First-principles data

formula  symmetry  system  theory  remark  minimum I-Ni distance [Å]  minimum I-Al distance [Å]  I–vacancy distance (vacancy on the nearest ideal Ni site) [Å]
Ni$_3$Al (trinickel aluminide)  Pm-3m, #221  iodine interstitial migration, at rest I takes a site of Al and pushes that atom out, at the highest saddle for diffusion in three dimensions, I next to 8 Ni and 4 Al, host Ni displaced off the lattice sites  r2SCAN  run without spin, though r2SCAN would give the crystal moments  2.38  2.74  0.24